a free-standing (-101) slab of monoclinic (P21/c) HfO2 with 8 cation layers (each face with 1 extra O in peroxide form per 35 Å² surface cell) was studied in LDA on r2SCAN+rVV10 geometries (remark: not checked against measurements), where its surface energy per unit area (mean of both faces, relative to the crystal and free O2 at 0 K) equals 1.6 J/m^2, its E_form from bulk monoclinic P21/c and free molecular O2 at 0 K equals 438.3 meV per cation, its oxygen adsorption energy E_ads per adatom in the peroxo configuration, with respect to the clean film and O2 (exothermic if negative) equals -0.203 eV and its size of the vacuum-level shift from one face to the other equals 0.00 eV.